Simulation summary

According to hybrid DFT (HSE06), the complex formed by Mg substituting for Hf and the O vacancy in m-HfO2 (on O bonded to 4 Hf at 2.20 Å on average, magnetization 1 μB per cell at charge -1 and 0 μB per cell at charge -2, not the lowest-energy form at charge -1) (remark: the host also self-traps holes; such values missed their lab check) has a FWHM at 0 K of the luminescence from hole capture by a centre of charge -2 of 0.49 eV.
According to DFT (r2SCAN), Bi on Si's site next to interstitial C in diamond cubic Si (Fd-3m) (net spin 0 μB at charge +1 and 1 μB at charge 0, in a metastable form at charge 0) (remark: such values missed their lab check) has a PL FWHM (0 K, electron capture, initial charge +1) of 0.07 eV and a FWHM at 0 K of the luminescence from hole capture by a centre of charge 0 of 0.11 eV.